Calculated properties

Crystal, Space group, System, Method, Remark, Result
CdZnTe₂, R3m, "substitutional holmium on the cadmium site (Ho_Cd), in the growth that favours it most", r2SCAN+rVV10 with HSE06 band edges, -, formation energy with Fermi level at valence band top (charge +1) 0.33 eV; formation energy with Fermi level at valence band top (charge 0) 2.00 eV; formation energy with Fermi level at valence band top (charge -1) 3.80 eV
InRhCl6, C2, -, HSE06, -, calculated layer band gap 3.82 eV
Sr2BN2Cl, Pnma, "neutral Cl vacancy, Cl-rich", r²SCAN, -, formation energy 4.9 eV
zirconium germanate, I4₁/a, substitutional fluorine on the oxygen site (F_O), r2SCAN with HSE06 band edges, -, emission width at 300 K (hole capture at charge -1) 0.75 eV
Y₄Hf₃O₁₂, P1̄, "(001) facet, top layer 2 O, then Hf, from the bulk band edges", r²SCAN, -, electron affinity 2.0 eV
AGGS, I4̄, germanium-site vacancy (V_Ge), HSE06, -, transition level above valence band (+2/0) 0.66 eV; transition level below conduction band (+2/0) 2.41 eV; transition level above valence band (-3/-4) 2.49 eV; transition level below conduction band (-3/-4) 0.58 eV
CaTe₂O₅, P2₁/c, "(010) facet, top layer O (out of TeO), then Ca, Te, Te (out of TeO) and O", r²SCAN, -, outer atoms move out from slab middle (O) 0.01 Å
monoclinic strontium orthosilicate, -, hydrogen interstitial defect (Hᵢ), r2SCAN with HSE06 band edges, -, transition level above valence band (+1/-1) 4.22 eV; transition level below conduction band (+1/-1) 2.12 eV
Mg₃ZnS₄, P4̄3m, "sulfur-on-zinc antisite defect (S_Zn), in the growth that favours it most", r2SCAN with HSE06 band edges, -, formation energy with Fermi level at valence band top (charge +3) 1.07 eV; formation energy with Fermi level at valence band top (charge +2) 0.88 eV; formation energy with Fermi level at valence band top (charge +1) 1.24 eV; formation energy with Fermi level at valence band top (charge 0) 2.25 eV; formation energy with Fermi level at valence band top (charge -1) 4.60 eV; formation energy with Fermi level at valence band top (charge -2) 7.30 eV
Be₂SnGeAs₄, I4̄, "substitutional lithium on the beryllium site (Li_Be), site 2c at 0 0.5 0.25", HSE06, -, transition level above valence band (0/-1) 0.03 eV; transition level below conduction band (0/-1) 1.28 eV
NaY(PO4)F, C2/m, "(001) surface, ending in half a plane of Na2O2 over PO, from the bulk band edges", HSE06, -, electron affinity 0.3 eV
NaNdSe₂, R3̄m, "(101̄4) facet, top layer NaNdSe₂, then NaNdSe₂, from the bulk band edges", HSE06, 4f levels left out, ionization potential 5.5 eV